Calculated properties

crystal & symmetry & theory & modulus of rigidity [GPa] & Young's modulus [GPa] \\
\hline
Ti4GaC2 & Cmcm & r2SCAN+rVV10 & 123 & 301 \\
MnNb$_{3}$S$_{6}$ & #182 & r²SCAN & 52 & 127 \\
Pr$_{4}$Co$_{2}$Sn$_{5}$ & #12 & r²SCAN & 39 & 98 \\
Mg$_{4}$TeSe$_{2}$S & #31 & r²SCAN & 17 & 45 \\
CuAlSnS4 & P4122 & r2SCAN+rVV10 & 45 & 115 \\
TiNb$_{4}$In & #65 & r²SCAN & 53 & 142 \\
Sc$_{2}$CuGa$_{8}$ & #123 & r²SCAN & 36 & 96 \\
Ag$_{2}$Ta$_{4}$O$_{11}$ & #167 & r²SCAN & 46 & 128 \\